HSE06 hybrid DFT run on Ti6Sn2As [P-62m] finished: calculated band gap = 0.00 eV